| Crystal | Case | Method | Remark | Shortest N-Hf bond length between adsorbate and surface [Å] | Shortest W-O bond length between adsorbate and surface [Å] | Maximum adsorption-induced W–N bond length change [Å] | Maximum adsorption-induced C–N bond length change [Å] | Maximum adsorption-induced C–H bond length change [Å] |
|---|---|---|---|---|---|---|---|---|
| W(NtBu)2(NMe2)2 adsorbed on amorphous HfO2 with 6.7 OH per nm² | coverage 0.42 per nm², intact | r2SCAN+rVV10 | one small patch, and a learned potential made the glass; at best metastable, as a reacted form is lower in r2SCAN+rVV10 | 2.47 | 2.29 | 0.148 | 0.031 | -0.012 |